When chalcopyrite AgInS2 (space group I-42d) (ion: Ag, by: vacancy) is calculated with the learned potential PET-MAD (on structures that it relaxed and DFT didn't), the Ag vacancy migration barrier from a machine-learned potential is 0.53 eV and the ML-potential V_Ag diffusion barrier E_mig for transport in all three directions is 0.53 eV.